Computed values

formula  symmetry  case  method  remark  lattice thermal conductivity along b at 300 K by the Boltzmann equation in r2SCAN, with one element's mass changed [W/(m K)]  lattice thermal conductivity along c at 300 K by the Boltzmann equation in r2SCAN, with one element's mass changed [W/(m K)]
chalcopyrite CdSnAs$_{2}$  I$\bar{4}$2d, tetragonal  temperature: 300, mass of: As, mass: 16.0  Boltzmann equation in r2SCAN, with As's mass set to 16  without scattering by electrons  11.11  11.14
Ca1 Hg1 Si1  F$\bar{4}$3m, cubic  temperature: 300, mass of: Hg, mass: 112.4  Boltzmann equation in r2SCAN+rVV10, with Hg's mass set to 112.4  without scattering by electrons  1.50  1.50
C3 Mg2 Mn1 N6  P$\bar{3}$m1, trigonal  temperature: 300, mass of: Mg, mass: 54.9  Boltzmann equation in r2SCAN, with Mg's mass set to 54.9  without scattering by spins  10.98  9.84
Bi1 Cs1 Mn1  P4/nmm, tetragonal  temperature: 300, mass of: Mn, mass: 130.0  Boltzmann equation in r2SCAN+rVV10, with Mn's mass set to 130  without scattering by spins  2.50  0.71
Hg1 Mn5 Rb2 Te8 Tl2  P2$_{1}$2$_{1}$2, orthorhombic  temperature: 300, mass of: Hg, mass: 54.9  Boltzmann equation in r2SCAN+rVV10, with Hg's mass set to 54.9  without scattering by spins  0.29  0.16
Cu1 O3 Pd2  Cccm, orthorhombic  temperature: 300, mass of: Pd, mass: 195.1  Boltzmann equation in r2SCAN+rVV10, with Pd's mass set to 195.1  without scattering by spins  50.60  49.13
Al2 Gd1 O6 Y1  Pmn2$_{1}$, orthorhombic  temperature: 300, mass of: Y, mass: 157.2  Boltzmann equation in r2SCAN, with Y's mass set to 157.2  without scattering by spins  8.46  10.80
Ge1 Mn1 O4  Cmmm, orthorhombic  temperature: 300, mass of: Mn, mass: 28.1  Boltzmann equation in r2SCAN, with Mn's mass set to 28.1  without scattering by spins  32.53  64.07
Cr1 S3 Si1  R$\bar{3}$, rhombohedral  temperature: 300, mass of: Cr, mass: 27.0  Boltzmann equation in r2SCAN+rVV10, with Cr's mass set to 27  without scattering by spins  47.80  3.06
Ga1 Ir1 O6 Te1  P4$_{2}$nm, tetragonal  temperature: 300, mass of: Ir, mass: 114.8  Boltzmann equation in r2SCAN, with Ir's mass set to 114.8  without scattering by electrons  21.03  27.46